Compound & Symmetry & Case & Theory & Remark & Anisotropic part (A∥ − A$_{iso}$)/2 of the ⁶³Cu hyperfine interaction [MHz] \\
\hline
cubic Y2O3 & Ia-3 & Cu on Y's site, charge 0, spin 1, on the Y site with 6 O at a mean 2.28 Å, about S6 symmetry, nucleus: Cu with 6 O at 2.13 Å, part of the defect and with the most spin & r2SCAN on HSE06 geometries & transition-metal guests' couplings missed their lab check; the orbital term is left out, and may be large & -19.3 \\